At the r2SCAN+rVV10 level, the etch step Cl2(g) → 2 Cl (each on 1 Si) (Cl2 breaking its Cl-Cl bond) on p(2×2) asymmetric-dimer reconstruction of bare Si(100) (1.18 nm² slab cell) (remark: not checked against measurements; no saddle was found) shows an activation barrier (from the start of the path) of 0.00 eV.
At the RPBE//r2SCAN+rVV10 level, the reaction O-Si(nPr)(OMe)2* + H2O + H2O → O-Si(nPr)(OH)(OMe)* + MeOH + H2O (co-reactant's ligand exchange; following O-H* + Si(nPr)(OMe)3 → O-Si(nPr)(OMe)2* + MeOH; the grafted Si is bonded to one O of the surface) on silanol-terminated SiO₂(101) in the α-cristobalite structure, α_OH = 4.9 OH/nm² (single silanols only) (in-plane supercell area 1.63 nm²) (remark: r2SCAN+rVV10 missed its lab check on barriers) shows an activation barrier (from the adsorbed state) of 1.58 eV, a transition-state energy (relative to the separated reactants) of 1.03 eV, a reverse barrier (from the adsorbed products) of 1.35 eV and an overall barrier (largest rise from any state to a later one, desorption included) of 1.58 eV.